First-principles data

Formula, System, Functional, Remark, Result
otherwise H-covered Si(001)-(2×1) with SB steps (rebonded), "reaction Br* + H* → HBr(g) (recombinative desorption) at the two atoms of the upper terrace's last dimer (Si-Br and Si-H), cell cross-section 4.73 nm² parallel to the surface", r2SCAN+rVV10, a structure isn't fully relaxed, "change in the reaction energy on including ZPE, with the products fully separated -0.08 eV"
amorphous HfO2 with 6.7 F/nm², "etch step *HfF4 + HCl(g) → *HfF4-Cl + H (on 1 O), where Cl is shared with Hf (HCl splitting its H-Cl bond), initial first coordination shell of one Hf: O at 1.96, 2.03, 2.03 Å and F at 2.16, 2.18, 2.25, 2.43 Å, in-plane cell area 1.19 nm²", r2SCAN+rVV10, "one patch of a glass that a learned potential made; one site of one small amorphous model; other bonds change too; the product isn't quite the equation's; the surface is metastable, as it has a lower form", change in zero-point energy from the separated reactants to the product 0.17 eV
"diamond(100)-(2×1), with one H on each dimer atom", "etch step (*C)2(*CH)CH + Cl(g) → (*C)2(*CH)C• + HCl(g) (Cl• taking H), 1.01 nm² cell", r2SCAN+rVV10, without the halogen atom's spin-orbit coupling, ZPVE correction to ΔE_rxn (separated products relative to separated reactants) -0.16 eV
"Si0.5Ge0.5(100)-(2×1) surface, each dimer atom capped by one F", "etch step F(g) → F (on its neighbour Ge), with none of the surface's bonds parted, though Ge-Ge is stretched to 3.0 Å (the first reaction of F• near the Si-Ge back bond of (*Ge)2(*GeF)SiF), near the site: one Ge atom starts bonded to Si at 2.38, Ge at 2.44, Ge at 2.45, Ge at 2.45 Å, 1.22 nm² cell", r2SCAN+rVV10, its electronic state is in doubt; one random arrangement of the alloy, change in zero-point energy from the separated reactants to the product 0.04 eV
"Ge(111), with one H on each top Ge atom", "etch step (*Ge)SiF3 → *GeF + SiF2(g) (SiF2 leaving), 1.25 nm² cell", r2SCAN+rVV10, -, "zero-point energy change of reaction, to the separated products -0.09 eV"
otherwise H-covered AlN(0001) surface, "reaction SiH2Cl2(g) + NH2* → NH(SiH2Cl)* + HCl(g) (exchange with a surface group; the molecule's Si atom gives one of its own H atoms to the leaving group, and takes the surface's) at a surface Al atom, H on three top atoms in four, a neighbouring Al bears H, 1.00 nm² cell", r2SCAN+rVV10, the surface rearranged as it relaxed, ZPE contribution to ΔE_rxn (separated products relative to separated reactants) -0.14 eV